First-principles data

crystal & symmetry & system & theory & minimum Mn–As interatomic distance in charge state +2 [angstrom] & minimum Mn–As interatomic distance in charge state +1 [angstrom] \\
\hline
Al$_{8}$SbAs$_{7}$ & F$\bar{4}$3m, cubic & interstitial Mn, alloy with an ordered atomic arrangement & HSE & 2.53 & 2.52 \\